HfZrO4 (hafnium zirconium oxide) (Pc), pair made of a Ta-for-Hf substitution and a F-for-O substitution, polar orthorhombic phase, Hf and Zr in alternate (001) planes, charge -1, spin 1/2, on the O site with 2 Hf and 2 Zr at a mean 2.19 Å, about C1 symmetry, nucleus: O with 2 Zr at 2.04 to 2.21 Å and 1 Hf at 2.11 Å, 3.56 Å from the atom with the most spin / HSE06 (remark: this charge is never the stable one) / net p spin on the atom (in its PAW sphere) 0.009 electrons
wurtzite AlN (P63mc), Li on Al's site next to Sc on Al's site, charge -1, spin 1/2, about Cs symmetry, nucleus: N with 4 Al at 1.89 to 1.91 Å, 2.89 Å from the atom with the most spin, mean of 2 alike / HSE06 / net p spin on the atom (in its PAW sphere) 0.030 electrons
HfSiO4 (I41/amd), Sn on Hf's site, charge +1, spin 1/2, about C1 symmetry, nucleus: O with 1 Si at 1.66 Å and 1 Hf at 2.12 Å, with the most spin / HSE06 / net p spin on the atom (in its PAW sphere) 0.495 electrons
corundum (Al2O3), interstitial Ag, charge 0, spin 1/2, about C3 symmetry, nucleus: O with 4 Al at 1.78 to 2.10 Å, 1.78 Å from the atom with the most spin, mean of 3 alike / HSE06 (remark: this charge is never the stable one) / net p spin on the atom (in its PAW sphere) 0.012 electrons
alpha-quartz SiO2 (P3221), pair made of a S-for-O substitution and a Hf-for-Si substitution, charge -1, spin 1/2, about C1 symmetry, nucleus: O with 2 Si at 1.59 to 1.64 Å, 3.82 Å from the atom with the most spin / HSE06 (remark: this charge is never the stable one) / net p spin on the atom (in its PAW sphere) 0.017 electrons
monoclinic HfO2 (P21/c), Bi on Hf's site, charge 0, spin 1/2, about C1 symmetry, nucleus: O with 3 Hf at 2.11 to 2.24 Å and 1 Bi at 2.33 Å, 2.33 Å from the atom with the most spin / HSE06 (remark: this charge is never the stable one) / net p spin on the atom (in its PAW sphere) 0.053 electrons
wurtzite ZnO, pair made of a Na-for-Zn substitution and a N-for-O substitution, charge +2, spin 1, about C1 symmetry, nucleus: O with 4 Zn at 1.93 to 1.98 Å, 2.99 Å from the atom with the most spin / HSE06 / net p spin on the atom (in its PAW sphere) 0.011 electrons
bixbyite In2O3 (Ia-3), P-for-O substitution, charge +2, spin 1/2, about C1 symmetry, nucleus: O with 4 In at 2.13 to 2.25 Å, 2.95 Å from the atom with the most spin / HSE06 (remark: this charge is never the stable one) / net p spin on the atom (in its PAW sphere) 0.039 electrons
monoclinic ZrO2 (P21/c), Si on Zr's site next to Y on Zr's site, charge 0, spin 1/2, about C1 symmetry, nucleus: O with 3 Zr at 2.12 to 2.27 Å and 1 O at 2.18 Å, with the most spin / HSE06 (remark: a lower, rearranged state exists) / net p spin on the atom (in its PAW sphere) 0.524 electrons
InGaZnO4 (P2/m), vacancy of O, Ga and Zn ordered in rows, charge +1, spin 1/2, on the O site with 3 In and 1 Zn at a mean 2.12 Å, about Cs symmetry, nucleus: O with 1 Zn at 2.03 Å and 3 In at 2.13 to 2.19 Å, 3.94 Å from the atom with the most spin / HSE06 (remark: this charge is never the stable one) / net p spin on the atom (in its PAW sphere) 0.047 electrons
rutile GeO2, pair made of interstitial H and an As-for-Ge substitution, charge +1, spin 1/2, about C1 symmetry, nucleus: O with 1 H at 0.99 Å, 2 Ge at 1.95 to 1.98 Å and 1 As at 2.21 Å, 2.21 Å from the atom with the most spin / HSE06 (remark: this charge is never the stable one) / net p spin on the atom (in its PAW sphere) 0.071 electrons
c-BN, Mg-for-B substitution, charge 0, spin 1/2, about C3v symmetry, nucleus: N with 3 B at 1.53 Å and 1 Mg at 1.87 Å, with the most spin / HSE06 / net p spin on the atom (in its PAW sphere) 0.327 electrons
cubic Y2O3 (Ia-3), Al on Y's site next to N on O's site, charge 0, spin 1/2, on the Y site with 6 O at a mean 2.28 Å, about C1 symmetry, nucleus: O with 4 Y at 2.23 to 2.34 Å, 3.14 Å from the atom with the most spin / HSE06 / net p spin on the atom (in its PAW sphere) 0.015 electrons